First-principles data

| compound | symmetry | system | functional | remark | result |
|---|---|---|---|---|---|
| tetragonal scheelite BiVO4 | I41/a | on the r2SCAN structure | evGW0 | - | theoretical band gap 3.62 eV |
| IrPt<sub>2</sub>V<sub>3</sub> | Imma, no. 74 | - | r²SCAN with spin–orbit coupling | - | magnetic anisotropy energy 0.59 meV per magnetic atom |
| AuZn<sub>5</sub>Zr<sub>6</sub> | Immm, no. 71 | 197Au Mössbauer effect | r²SCAN | - | quadrupole splitting (Au) 0.07 mm/s; field gradient Vzz (Au) 0.62 ×10²¹ V/m²; field gradient's asymmetry (Au) 0.68 |
| Co<sub>2</sub>Na<sub>5</sub>S<sub>5</sub> | I4mm, no. 107 | - | r²SCAN with spin–orbit coupling | - | magnetic anisotropy constant 0.54 MJ/m³; magnetic anisotropy energy 0.42 meV per magnetic atom |
| Al<sub>5</sub>Fe<sub>2</sub>Hf | I4/mmm, no. 139 | - | r²SCAN with spin–orbit coupling | - | orbital moments (spins along c, Hf) 0.009 μB; orbital moments (spins along c, Fe) 0.070 μB; orbital moments (spins along a, Hf) 0.009 μB; orbital moments (spins along a, Fe) 0.076 μB |
| cubic Cu<sub>3</sub>VS<sub>4</sub>(100)/hexagonal MgTe(11-20) interface | - | - | r²SCAN+rVV10 | - | work of separation 0.33 J/m² |
| rhombohedral BaO<sub>3</sub>Ti | R3m, no. 160 | titanium interstitial (Ti<sub>i</sub>) | r²SCAN with HSE06 band edges | further charges may be stable | transition level below conduction band (+4/+3) 1.54 eV |
| In<sub>5</sub>MnZr | P4/mmm, no. 123 | - | r²SCAN with spin–orbit coupling | - | magnetic anisotropy constant -1.25 MJ/m³; magnetic anisotropy energy -1.2 meV per magnetic atom |
| CoP<sub>2</sub> | P2<sub>1</sub>/c, no. 14 | nitrogen atom occupying a phosphorus lattice site (N<sub>P</sub>), 4e (0.16, 0.13, 0.82) | HSE06 | - | transition level above valence band (+1/0) 0.24 eV; transition level below conduction band (+1/0) 0.53 eV |
| Co<sub>4</sub>FePt<sub>3</sub> | Immm, no. 71 | - | r²SCAN | - | field gradient Vzz (Fe) -1.57 ×10²¹ V/m²; field gradient's asymmetry (Fe) 0.12 |
| CsMgPuTe<sub>3</sub> | Cmcm, no. 63 | - | HSE06 | - | theoretical least direct gap 1.79 eV |
| Cl<sub>4</sub>I<sub>2</sub>K<sub>2</sub>Np | C2/m, no. 12 | - | r²SCAN+rVV10 | - | hole mass (at 19° from the normal to the ab plane) 3.0 m_e; hole mass (along b) 8.7 m_e; hole mass (at 19° from a) 31 m_e |
| Au<sub>3</sub>Po<sub>4</sub>Ta | P-43m, no. 215 | - | r²SCAN+rVV10 | - | field gradient Vzz (Au) -12.7 ×10²¹ V/m²; field gradient's asymmetry (Au) 0.00; quadrupole coupling size (Au) 167 MHz; highest NQR line (Au) 83.7 MHz |
| Au<sub>2</sub>S | P4/nmm, no. 129 | - | r²SCAN+rVV10 | - | field gradient Vzz (Au) -30.4 ×10²¹ V/m²; field gradient's asymmetry (Au) 0.71; quadrupole coupling size (Au) 402 MHz; highest NQR line (Au) 217 MHz |
| P<sub>2</sub>Ti | Pnma, no. 62 | p-type carriers | r²SCAN with spin–orbit coupling | The undoped crystal's own electrons and holes change the coefficient by 10 μV/K or more up to 10²¹ per cm³ at 300 K, up to 10²¹ at 600 K and up to 10²¹ at 900 K, and the second set's often at heavier doping and lower temperature too. Those values, of which some even have their sign reversed, hang on the overlap, and on giving electrons and holes the same relaxation time. r2SCAN can close a real gap | Seebeck coefficient at 300 K (doping 1e+20 per cm³) -4 μV/K; Seebeck coefficient at 300 K (doping 1e+21 per cm³) -4 μV/K |
| AlCo<sub>2</sub>SbTa<sub>2</sub> | I-42d, no. 122 | - | HSE06 with spin–orbit coupling | - | undoped Seebeck coefficient with scattering by density of states (600 K) 26 μV/K |